Q: What does r2SCAN give for monoclinic KAc₂(IO₆)(O₂) (P2/m)?
A: The electron occupation of the 5p subshell per iodine atom is 1.4, the occupied I 5p band centre relative to the VBM is -6.33 eV, the electron occupation of the 2p subshell per oxygen atom is 4.7 and the occupied O 2p band centre relative to the VBM is -2.60 eV.

Task: estimate the r2SCAN result for orthorhombic La₃Ni₂Si₃ (Cmcm).
Answer: electron occupation of the 3p subshell per silicon atom 3.0 and occupied Si 3p band center relative to the Fermi level -2.29 eV

Q: What does r2SCAN give for Cu6TiNbS8 (P-4m2)?
A: The electron occupation of the 3d subshell per copper atom is 9.6, the occupied Cu 3d band center relative to the Fermi level is -2.03 eV, the electron occupation of the 3d subshell per titanium atom is 3.0, the occupied Ti 3d band center relative to the Fermi level is -2.42 eV, the electron occupation of the 4d subshell per niobium atom is 4.2 and the electron occupation of the 3p subshell per sulfur atom is 4.7.

Task: estimate the r2SCAN+rVV10 result for monoclinic P₂S₇ (P2₁/c).
Answer: me* at 2° from a 0.79 m_e, conduction-band effective mass at 2° from the normal to the (001) plane 2.3 m_e and effective electron mass in the b direction 5.8 m_e